Relaxed structures from a DFT study of Cu on Ga's site at the Sb core of the 90° Shockley partial in GaSb (F-43m)

They can include metastable forms and reference structures, such as a clean host or a free molecule. Learned potentials proposed many of the starting structures, and made any amorphous part.

The defect in the dipole's cell (CuGa287Sb288, charge -2), relaxed in r2SCAN:
576
Lattice="21.2393 -21.3152 0.0118 23.7565 21.3152 -0.032 0 0 17.3492" pbc="T T T"
Sb 22.114 -18.208 0.013
Ga 24.589 -17.309 0.011
Sb 24.486 -14.652 0.008
Sb 16.968 -14.641 0.011
Ga 19.475 -13.753 0.011
Ga 26.952 -13.717 0.002
Sb 11.882 -11.093 0.018
Sb 19.441 -11.089 0.009
Sb 26.921 -11.076 0
Ga 21.95 -10.207 0.006
Sb 29.432 -7.56 -0.004
Sb 21.983 -7.547 0.007
Ga 24.491 -6.655 0.003
Ga 31.922 -6.681 0.019
Ga 9.303 -6.618 0.016
Ga 16.983 -6.644 0
Sb 39.197 -4.101 -0.015
Sb 9.21 -3.954 0.018
Sb 24.61 -3.997 0.002
Sb 31.986 -4.04 0.032
Ga 4.144 -3.101 0.018
Ga 19.657 -3.107 0.001
Ga 27.121 -3.097 -0.001
Sb 20.012 -0.46 0.001
Ga 1.224 0.448 0.036
Sb 22.863 3.101 -0.002
Sb 38.332 3.065 0.022
Sb 15.519 3.235 -0.001
Ga 25.394 4.001 0.001
Ga 40.824 4.01 -0.011
Ga 17.999 4.055 0.002
Sb 33.102 6.604 0.018
Sb 18.069 6.687 0.006
Sb 25.509 6.661 -0.001
Ga 28.036 7.538 0.006
Ga 35.627 7.525 -0.001
Ga 20.555 7.563 -0.002
Sb 13.125 10.186 -0.016
Sb 20.577 10.209 0.003
Sb 28.068 10.206 -0.001
Ga 15.608 11.058 0.028
Ga 23.064 11.107 -0.007
Ga 30.584 11.098 0.011
Sb 23.022 13.763 -0.009
Sb 30.555 13.769 -0.006
Ga 18.048 14.578 -0.015
Ga 25.514 14.655 -0.012
Sb 25.407 17.313 -0.018
Ga 20.391 18.184 -0.016
Sb 3.769 -0.446 0.1
Ga 8.599 0.431 0.077
Ga 33.127 3.907 0.126
Sb 15.575 13.692 0.075
Ga 34.479 -3.169 0.177
Ga 14.949 0.676 0.342
Sb 34.879 -0.606 0.799
Ga 12.66 0.664 1.338
Sb 37.599 -0.66 1.897
Sb 13.227 -3.857 2.002
Sb 11.879 3.156 2.022
Sb 30.628 -11.094 2.144
Ga 13.173 -6.546 2.093
Ga 15.858 -3.044 2.142
Sb 31.243 -0.498 2.138
Ga 26.287 0.449 2.096
Ga 42.498 0.465 2.142
Ga 7.028 4.057 2.121
Ga 14.289 4.149 2.133
Ga 9.416 7.595 2.096
Ga 24.114 18.194 2.148
Sb 18.376 -18.196 2.178
Ga 20.864 -17.298 2.182
Sb 20.746 -14.644 2.176
Sb 28.189 -14.62 2.153
Ga 15.648 -13.791 2.178
Ga 23.238 -13.758 2.173
Sb 15.653 -11.102 2.17
Sb 23.198 -11.102 2.17
Ga 33.127 -10.274 2.16
Ga 10.624 -10.161 2.192
Ga 18.173 -10.205 2.18
Ga 25.687 -10.203 2.171
Sb 33.114 -7.653 2.167
Sb 25.715 -7.554 2.17
Sb 10.635 -7.462 2.179
Sb 18.212 -7.532 2.186
Ga 20.74 -6.656 2.178
Ga 28.208 -6.669 2.161
Sb 5.454 -3.966 2.195
Sb 20.866 -3.994 2.184
Sb 28.309 -4.021 2.161
Ga 37.981 -3.264 2.17
Ga 23.395 -3.094 2.169
Ga 30.786 -3.103 2.182
Ga 7.962 -3.019 2.231
Sb 16.413 -0.429 2.243
Sb 23.731 -0.445 2.152
Ga 18.907 0.446 2.203
Ga 5.082 0.458 2.25
Sb 4.593 3.102 2.169
Sb 19.153 3.101 2.173
Sb 26.656 3.098 2.153
Ga 29.241 3.946 2.163
Ga 36.846 3.857 2.166
Ga 21.653 3.997 2.17
Sb 29.309 6.629 2.163
Sb 36.891 6.57 2.154
Sb 21.769 6.653 2.167
Sb 14.353 6.758 2.169
Ga 31.855 7.503 2.204
Ga 16.849 7.564 2.175
Ga 24.27 7.556 2.167
Sb 16.854 10.195 2.189
Sb 24.308 10.218 2.165
Sb 31.87 10.201 2.177
Ga 19.331 11.089 2.171
Ga 26.814 11.112 2.165
Sb 19.287 13.734 2.169
Sb 26.788 13.777 2.16
Ga 21.759 14.638 2.161
Ga 29.295 14.684 2.166
Sb 21.646 17.29 2.151
Sb 23.766 20.853 2.158
Ga 35.58 -6.772 2.279
Sb 34.305 2.881 2.278
Sb 35.527 -4.147 2.384
Sb 7.674 -0.355 2.415
Cu 33.545 0.458 2.645
Sb 12.669 -0.377 3.87
Ga 12.079 -2.972 4.225
Sb 41.208 -0.462 4.248
Ga 29.904 0.407 4.198
Ga 38.618 0.436 4.169
Ga 10.672 4.11 4.221
Sb 10.656 6.738 4.249
Sb 22.122 -18.204 4.348
Sb 16.962 -14.657 4.339
Sb 24.479 -14.655 4.342
Ga 19.471 -13.766 4.343
Ga 26.957 -13.765 4.336
Sb 19.443 -11.103 4.341
Sb 26.907 -11.12 4.335
Ga 14.392 -10.156 4.328
Ga 21.951 -10.217 4.339
Ga 29.389 -10.244 4.319
Sb 21.988 -7.558 4.339
Sb 29.385 -7.615 4.329
Sb 14.41 -7.462 4.302
Ga 31.883 -6.823 4.333
Ga 24.491 -6.657 4.335
Sb 31.883 -4.214 4.317
Sb 24.612 -4.003 4.332
Ga 19.622 -3.085 4.349
Ga 27.118 -3.107 4.322
Sb 27.399 -0.459 4.302
Ga 1.242 0.457 4.327
Sb 30.474 3.033 4.349
Sb 15.438 3.101 4.277
Sb 22.878 3.101 4.334
Sb 38.295 3.089 4.296
Sb 8.205 3.23 4.323
Ga 17.926 3.984 4.335
Ga 25.411 3.997 4.321
Ga 40.814 3.992 4.303
Sb 18.038 6.638 4.341
Sb 25.525 6.664 4.327
Ga 20.529 7.53 4.334
Ga 35.626 7.507 4.326
Ga 13.129 7.605 4.335
Ga 28.053 7.552 4.323
Sb 13.119 10.226 4.341
Sb 20.562 10.182 4.333
Sb 28.093 10.229 4.327
Ga 23.049 11.091 4.333
Ga 30.615 11.144 4.335
Sb 23.01 13.747 4.329
Sb 30.621 13.835 4.327
Ga 18.048 14.6 4.348
Ga 25.5 14.641 4.326
Sb 25.383 17.297 4.318
Ga 20.396 18.204 4.314
Ga 24.598 -17.305 4.35
Sb 11.883 -11.105 4.354
Ga 16.956 -6.606 4.353
Ga 9.388 -6.497 4.357
Sb 39.206 -4.072 4.359
Sb 17.046 -3.933 4.363
Sb 9.412 -3.786 4.359
Ga 4.11 -3.116 4.35
Sb 3.753 -0.456 4.351
Sb 19.992 -0.439 4.425
Ga 15.154 0.43 4.391
Ga 22.544 0.45 4.36
Ga 33.11 3.873 4.405
Sb 33.098 6.583 4.4
Ga 15.619 11.043 4.365
Sb 15.595 13.668 4.403
Ga 34.271 -3.2 4.562
Ga 8.789 0.662 4.689
Sb 33.771 -0.605 4.957
Ga 11.071 0.653 5.692
Sb 31.164 -0.67 6.258
Sb 37.643 -0.503 6.425
Ga 42.482 0.451 6.414
Sb 11.82 3.142 6.369
Ga 9.428 7.578 6.439
Sb 18.35 -18.207 6.508
Ga 20.846 -17.312 6.514
Sb 20.735 -14.654 6.515
Sb 28.188 -14.611 6.52
Ga 15.693 -13.751 6.506
Ga 23.23 -13.769 6.514
Sb 15.671 -11.077 6.492
Sb 23.188 -11.112 6.512
Sb 30.632 -11.101 6.485
Ga 10.624 -10.168 6.521
Ga 18.191 -10.199 6.507
Ga 25.678 -10.218 6.502
Ga 33.118 -10.243 6.521
Sb 25.698 -7.57 6.506
Sb 33.11 -7.62 6.527
Sb 10.633 -7.47 6.523
Sb 18.228 -7.536 6.503
Ga 20.753 -6.658 6.506
Ga 28.192 -6.705 6.5
Ga 13.168 -6.551 6.492
Sb 28.259 -4.065 6.502
Sb 5.426 -4.002 6.508
Sb 20.879 -4.001 6.502
Sb 13.216 -3.859 6.482
Ga 30.75 -3.262 6.472
Ga 37.95 -3.163 6.506
Ga 23.408 -3.102 6.502
Ga 7.921 -3.047 6.506
Sb 23.758 -0.455 6.516
Ga 26.271 0.469 6.488
Sb 4.593 3.115 6.509
Sb 19.13 3.09 6.507
Sb 26.635 3.113 6.5
Ga 14.306 4.006 6.462
Ga 21.644 3.984 6.498
Ga 29.198 3.985 6.472
Ga 37.024 3.965 6.515
Ga 7.039 4.069 6.519
Sb 21.763 6.645 6.501
Sb 36.944 6.642 6.494
Sb 14.331 6.655 6.483
Sb 29.292 6.656 6.502
Ga 16.819 7.528 6.509
Ga 24.269 7.541 6.495
Ga 31.829 7.541 6.529
Sb 16.842 10.169 6.531
Sb 24.305 10.203 6.498
Sb 31.861 10.225 6.514
Ga 19.327 11.058 6.503
Ga 26.811 11.092 6.495
Sb 19.296 13.703 6.499
Sb 26.776 13.755 6.491
Ga 21.759 14.643 6.495
Ga 29.28 14.654 6.49
Sb 21.651 17.301 6.485
Ga 24.121 18.205 6.487
Sb 23.795 20.868 6.464
Ga 35.596 -6.788 6.581
Sb 35.553 -4.164 6.639
Ga 15.81 -3.004 6.556
Sb 7.334 -0.432 6.612
Ga 18.677 0.45 6.582
Ga 4.853 0.453 6.557
Sb 34.515 3.03 6.62
Sb 16.072 -0.345 6.739
Ga 35.173 0.42 6.918
Sb 11.07 -0.409 8.201
Ga 30.152 0.432 8.525
Ga 38.888 0.425 8.542
Sb 14.443 -7.517 8.639
Ga 11.709 -3.002 8.552
Sb 27.556 -0.456 8.599
Sb 41.378 -0.469 8.623
Sb 30.481 3.081 8.632
Ga 10.686 4.09 8.557
Sb 10.648 6.716 8.606
Ga 13.133 7.559 8.648
Sb 22.114 -18.207 8.685
Ga 24.59 -17.309 8.684
Sb 24.486 -14.652 8.682
Sb 16.967 -14.643 8.682
Ga 19.476 -13.753 8.686
Ga 26.953 -13.717 8.676
Sb 11.88 -11.102 8.693
Sb 19.441 -11.089 8.683
Sb 26.921 -11.076 8.674
Ga 14.402 -10.197 8.666
Ga 21.95 -10.207 8.68
Ga 29.413 -10.204 8.654
Sb 29.43 -7.561 8.669
Sb 21.984 -7.546 8.682
Ga 24.493 -6.655 8.677
Ga 31.923 -6.694 8.691
Ga 9.303 -6.619 8.691
Ga 16.981 -6.646 8.675
Sb 39.2 -4.101 8.65
Sb 9.21 -3.954 8.693
Sb 17.104 -3.985 8.669
Sb 24.613 -3.995 8.678
Sb 31.969 -4.047 8.688
Ga 4.144 -3.101 8.691
Ga 19.656 -3.108 8.676
Ga 27.126 -3.096 8.666
Sb 20.012 -0.461 8.677
Ga 1.226 0.449 8.707
Ga 22.528 0.453 8.659
Sb 8.268 3.11 8.658
Sb 22.863 3.101 8.671
Sb 38.342 3.055 8.674
Sb 15.519 3.235 8.674
Ga 33.089 3.895 8.726
Ga 25.394 4.002 8.667
Ga 40.834 4.01 8.663
Ga 17.999 4.054 8.675
Sb 33.097 6.595 8.692
Sb 18.07 6.687 8.678
Sb 25.508 6.662 8.671
Ga 28.034 7.538 8.672
Ga 35.627 7.513 8.663
Ga 20.556 7.562 8.671
Sb 13.125 10.185 8.657
Sb 20.577 10.209 8.676
Sb 28.067 10.205 8.672
Ga 15.61 11.05 8.7
Ga 23.064 11.106 8.666
Ga 30.583 11.097 8.685
Sb 15.581 13.684 8.741
Sb 23.023 13.762 8.663
Sb 30.554 13.768 8.67
Ga 18.051 14.576 8.659
Ga 25.515 14.654 8.662
Sb 25.407 17.312 8.654
Ga 20.395 18.181 8.657
Sb 3.769 -0.445 8.773
Ga 8.599 0.432 8.751
Ga 34.473 -3.259 8.865
Ga 14.948 0.676 9.015
Sb 34.991 -0.682 9.375
Ga 12.659 0.664 10.012
Sb 37.629 -0.659 10.6
Sb 13.226 -3.859 10.676
Sb 11.878 3.156 10.697
Sb 28.189 -14.621 10.827
Ga 23.241 -13.756 10.847
Sb 15.648 -11.11 10.845
Sb 23.2 -11.1 10.845
Sb 30.628 -11.096 10.819
Ga 33.128 -10.282 10.835
Ga 25.69 -10.201 10.846
Sb 33.115 -7.658 10.842
Sb 25.717 -7.55 10.845
Ga 28.213 -6.669 10.837
Ga 13.172 -6.549 10.768
Sb 28.307 -4.015 10.838
Ga 38.004 -3.274 10.845
Ga 23.395 -3.095 10.844
Ga 15.856 -3.045 10.816
Sb 31.104 -0.497 10.797
Sb 23.731 -0.445 10.828
Ga 26.286 0.454 10.768
Ga 42.506 0.467 10.812
Sb 4.593 3.102 10.842
Sb 19.153 3.102 10.847
Sb 26.646 3.102 10.828
Ga 36.928 3.844 10.841
Ga 21.653 3.997 10.844
Ga 29.225 3.955 10.834
Ga 7.028 4.056 10.795
Ga 14.289 4.149 10.807
Sb 29.302 6.634 10.837
Sb 36.881 6.56 10.829
Sb 21.769 6.653 10.841
Sb 14.354 6.758 10.843
Ga 9.417 7.593 10.77
Ga 16.85 7.56 10.849
Ga 24.269 7.557 10.84
Sb 24.307 10.218 10.839
Ga 19.333 11.087 10.845
Ga 26.814 11.11 10.839
Sb 19.29 13.732 10.843
Sb 26.788 13.775 10.835
Ga 21.763 14.635 10.834
Ga 29.294 14.685 10.84
Sb 21.65 17.287 10.824
Ga 24.117 18.193 10.821
Sb 23.771 20.852 10.831
Sb 18.383 -18.196 10.851
Ga 20.871 -17.296 10.855
Sb 20.748 -14.642 10.85
Ga 15.65 -13.802 10.853
Ga 10.623 -10.166 10.866
Ga 18.171 -10.21 10.855
Sb 10.633 -7.466 10.854
Sb 18.21 -7.536 10.861
Ga 20.739 -6.658 10.853
Sb 5.453 -3.966 10.869
Sb 20.866 -3.995 10.859
Ga 30.806 -3.154 10.864
Ga 7.961 -3.019 10.905
Sb 16.412 -0.43 10.917
Ga 18.904 0.446 10.877
Ga 5.083 0.459 10.923
Ga 31.849 7.497 10.877
Sb 16.857 10.191 10.863
Sb 31.869 10.196 10.851
Ga 35.591 -6.811 10.954
Sb 34.283 3.002 10.966
Sb 35.558 -4.184 11.057
Sb 7.674 -0.355 11.089
Ga 33.556 0.427 11.3
Sb 12.668 -0.377 12.544
Ga 12.078 -2.972 12.899
Sb 41.23 -0.465 12.922
Ga 29.886 0.436 12.931
Ga 38.65 0.441 12.887
Ga 10.672 4.109 12.896
Sb 10.656 6.737 12.924
Sb 22.124 -18.204 13.023
Ga 24.599 -17.305 13.025
Sb 16.965 -14.656 13.017
Sb 24.48 -14.655 13.017
Ga 19.475 -13.765 13.018
Ga 26.958 -13.765 13.011
Sb 11.88 -11.111 13.028
Sb 19.445 -11.102 13.016
Sb 26.907 -11.12 13.01
Ga 14.39 -10.162 13.004
Ga 21.953 -10.216 13.014
Ga 29.389 -10.247 12.995
Sb 21.989 -7.557 13.014
Sb 29.384 -7.617 13.006
Sb 14.408 -7.466 12.976
Ga 31.885 -6.841 13.011
Ga 24.493 -6.656 13.011
Ga 16.955 -6.608 13.027
Ga 9.387 -6.497 13.031
Sb 31.882 -4.227 13.013
Sb 39.216 -4.074 13.04
Sb 24.613 -4.001 13.007
Sb 17.044 -3.935 13.037
Sb 9.411 -3.786 13.033
Ga 4.111 -3.115 13.025
Ga 19.619 -3.086 13.023
Ga 27.122 -3.107 13.006
Sb 3.756 -0.456 13.024
Sb 27.389 -0.453 12.981
Ga 1.246 0.458 13
Ga 22.54 0.451 13.034
Sb 15.438 3.101 12.951
Sb 22.877 3.102 13.009
Sb 30.445 3.057 13.038
Sb 38.314 3.088 12.997
Sb 8.205 3.229 12.998
Ga 17.927 3.984 13.01
Ga 25.409 4 13.003
Ga 40.833 3.997 12.981
Sb 18.038 6.638 13.017
Sb 25.523 6.666 13.003
Ga 20.529 7.53 13.009
Ga 35.628 7.499 13.012
Ga 13.13 7.602 13.01
Ga 28.05 7.552 13.005
Sb 13.12 10.223 13.016
Sb 20.562 10.182 13.008
Sb 28.092 10.229 13.002
Ga 15.623 11.032 13.041
Ga 23.049 11.09 13.009
Ga 30.614 11.145 13.009
Sb 23.011 13.746 13.005
Sb 30.62 13.835 13
Ga 18.054 14.596 13.022
Ga 25.501 14.639 13
Sb 25.384 17.296 12.993
Ga 20.407 18.198 12.989
Sb 19.988 -0.44 13.098
Ga 15.153 0.43 13.065
Sb 33.092 6.585 13.081
Sb 15.605 13.655 13.083
Ga 34.293 -3.283 13.226
Ga 33.075 3.883 13.158
Ga 8.788 0.662 13.364
Sb 33.807 -0.691 13.762
Ga 11.071 0.653 14.367
Sb 31.155 -0.664 14.964
Sb 11.82 3.142 15.044
Sb 37.655 -0.507 15.112
Ga 42.494 0.454 15.095
Ga 14.306 4.006 15.137
Ga 9.428 7.577 15.114
Sb 23.803 20.868 15.137
Sb 18.354 -18.206 15.189
Ga 20.849 -17.311 15.19
Sb 20.737 -14.653 15.191
Sb 28.187 -14.612 15.195
Ga 15.694 -13.751 15.186
Ga 23.232 -13.768 15.188
Sb 15.671 -11.077 15.168
Sb 23.189 -11.111 15.187
Sb 30.632 -11.102 15.161
Ga 10.624 -10.167 15.196
Ga 18.191 -10.199 15.182
Ga 25.679 -10.217 15.177
Ga 33.118 -10.245 15.196
Sb 25.699 -7.569 15.181
Sb 33.11 -7.623 15.208
Sb 10.633 -7.469 15.195
Sb 18.228 -7.536 15.177
Ga 20.752 -6.658 15.18
Ga 28.193 -6.704 15.178
Ga 13.168 -6.551 15.166
Sb 28.261 -4.063 15.183
Sb 5.426 -4.002 15.183
Sb 20.878 -4.001 15.175
Sb 13.215 -3.859 15.156
Ga 30.757 -3.268 15.174
Ga 37.955 -3.168 15.186
Ga 23.406 -3.101 15.178
Ga 7.921 -3.047 15.181
Ga 15.81 -3.004 15.23
Sb 23.753 -0.454 15.189
Ga 4.852 0.452 15.232
Ga 26.264 0.47 15.176
Sb 4.593 3.115 15.184
Sb 19.13 3.091 15.182
Sb 26.632 3.114 15.181
Ga 21.644 3.984 15.174
Ga 29.195 3.985 15.196
Ga 37.025 3.968 15.207
Ga 7.039 4.069 15.195
Sb 21.763 6.646 15.177
Sb 36.944 6.644 15.18
Sb 14.331 6.655 15.159
Sb 29.291 6.657 15.183
Ga 16.819 7.527 15.186
Ga 24.268 7.541 15.173
Ga 31.827 7.545 15.219
Sb 16.842 10.168 15.211
Sb 24.304 10.203 15.174
Sb 31.86 10.228 15.186
Ga 19.327 11.058 15.178
Ga 26.811 11.092 15.172
Sb 19.297 13.702 15.177
Sb 26.776 13.756 15.167
Ga 21.761 14.642 15.171
Ga 29.28 14.654 15.164
Sb 21.653 17.3 15.165
Ga 24.124 18.204 15.162
Ga 35.598 -6.795 15.254
Sb 35.561 -4.173 15.334
Sb 7.333 -0.432 15.287
Ga 18.676 0.45 15.257
Sb 34.515 3.034 15.326
Sb 16.071 -0.345 15.413
Ga 35.223 0.442 15.699
Sb 11.071 -0.409 16.876
Ga 11.709 -3.002 17.226
Ga 38.894 0.435 17.231
Ga 10.686 4.09 17.232
Ga 14.404 -10.191 17.342
Ga 29.413 -10.202 17.329
Sb 14.445 -7.513 17.312
Sb 17.105 -3.983 17.343
Sb 27.555 -0.461 17.272
Sb 41.381 -0.466 17.295
Ga 30.155 0.416 17.301
Ga 22.527 0.453 17.334
Sb 8.268 3.11 17.333
Sb 30.511 3.069 17.323
Sb 10.648 6.716 17.282
Ga 13.133 7.56 17.323
